D019 Ni₃Zr (P6₃/mmc) | r2SCAN | calculated E_gap 0.00 eV
Ac₂BeO₄ (P2₁/c) | r2SCAN | ε(0) 35.5